Calculated properties

monoclinic ZrO2, point defect N_i, charge -2, spin 1/2, about C1 symmetry, nucleus: Zr with 7 O at 2.08 to 2.40 Å and 1 N at 2.12 Å, 2.12 Å from the atom with the most spin by PBEsol on HSE06 geometries (remark: this charge is never the stable one) → ⁹¹Zr quadrupole coupling constant C_Q 31.2 MHz, N↑ − N↓ in the atom's Voronoi cell -0.015 electrons
ordered Hf0.5Zr0.5O2 (space group Pc), H_i–H_i complex, polar orthorhombic phase, Hf and Zr in alternate (001) planes, charge -1, spin 1/2, about C1 symmetry, nucleus: Zr with 7 O at 2.06 to 2.33 Å and 1 H at 2.22 Å, 3.71 Å from the atom with the most spin by PBEsol on HSE06 geometries (remark: not checked against measurements; this charge is never the stable one) → ⁹¹Zr quadrupole coupling constant C_Q -19.4 MHz